Computed values

[r2SCAN] ScNbNi2Sn2 (#160): vib. free energy (50 K) = 34 meV per atom, vib. free energy (100 K) = 32 meV per atom, vib. free energy (200 K) = 16 meV per atom, vib. free energy (298 K) = -10 meV per atom, vib. free energy (600 K) = -133 meV per atom, vib. free energy (1000 K) = -356 meV per atom
[r2SCAN+rVV10] SrCaMgBi2 (#36): vib. free energy (50 K) = 21 meV per atom, vib. free energy (100 K) = 14 meV per atom, vib. free energy (200 K) = -14 meV per atom, vib. free energy (298 K) = -53 meV per atom, vib. free energy (600 K) = -217 meV per atom, vib. free energy (1000 K) = -495 meV per atom
[r2SCAN+rVV10] CdSnSbAs (#9): vib. free energy (50 K) = 22 meV per atom, vib. free energy (100 K) = 15 meV per atom, vib. free energy (200 K) = -12 meV per atom, vib. free energy (298 K) = -50 meV per atom, vib. free energy (600 K) = -212 meV per atom, vib. free energy (1000 K) = -487 meV per atom
[r2SCAN] LaY2TaO7 (#63): vib. free energy (50 K) = 60 meV per atom, vib. free energy (100 K) = 58 meV per atom, vib. free energy (200 K) = 48 meV per atom, vib. free energy (298 K) = 30 meV per atom, vib. free energy (600 K) = -63 meV per atom, vib. free energy (1000 K) = -242 meV per atom
[r2SCAN+U] Mn4OF6 (#137): vib. free energy (50 K) = 46 meV per atom, vib. free energy (100 K) = 44 meV per atom, vib. free energy (200 K) = 32 meV per atom, vib. free energy (298 K) = 10 meV per atom, vib. free energy (600 K) = -96 meV per atom, vib. free energy (1000 K) = -296 meV per atom
[r2SCAN] AgCuZnF6 (#163): vib. free energy (50 K) = 45 meV per atom, vib. free energy (100 K) = 42 meV per atom, vib. free energy (200 K) = 28 meV per atom, vib. free energy (298 K) = 4 meV per atom, vib. free energy (600 K) = -108 meV per atom, vib. free energy (1000 K) = -316 meV per atom
[r2SCAN+U] Co2FeF6 (#136): vib. free energy (50 K) = 49 meV per atom, vib. free energy (100 K) = 47 meV per atom, vib. free energy (200 K) = 36 meV per atom, vib. free energy (298 K) = 16 meV per atom, vib. free energy (600 K) = -87 meV per atom, vib. free energy (1000 K) = -280 meV per atom
[r2SCAN+U] CoGaAlO4 (#76): vib. free energy (50 K) = 77 meV per atom, vib. free energy (100 K) = 76 meV per atom, vib. free energy (200 K) = 70 meV per atom, vib. free energy (298 K) = 58 meV per atom, vib. free energy (600 K) = -12 meV per atom, vib. free energy (1000 K) = -161 meV per atom
[r2SCAN] AgV2O6 (#2): vib. free energy (50 K) = 71 meV per atom, vib. free energy (100 K) = 69 meV per atom, vib. free energy (200 K) = 61 meV per atom, vib. free energy (298 K) = 45 meV per atom, vib. free energy (600 K) = -39 meV per atom, vib. free energy (1000 K) = -205 meV per atom
[r2SCAN] TiAuAl (F-43m): vib. free energy (50 K) = 38 meV per atom, vib. free energy (100 K) = 36 meV per atom, vib. free energy (200 K) = 21 meV per atom, vib. free energy (298 K) = -5 meV per atom, vib. free energy (600 K) = -123 meV per atom, vib. free energy (1000 K) = -340 meV per atom
[r2SCAN] SrSi7P10 (#1): vib. free energy (50 K) = 56 meV per atom, vib. free energy (100 K) = 54 meV per atom, vib. free energy (200 K) = 43 meV per atom, vib. free energy (298 K) = 23 meV per atom, vib. free energy (600 K) = -74 meV per atom, vib. free energy (1000 K) = -260 meV per atom
[r2SCAN] Mg2PdO4 (#65): vib. free energy (50 K) = 74 meV per atom, vib. free energy (100 K) = 74 meV per atom, vib. free energy (200 K) = 68 meV per atom, vib. free energy (298 K) = 56 meV per atom, vib. free energy (600 K) = -15 meV per atom, vib. free energy (1000 K) = -164 meV per atom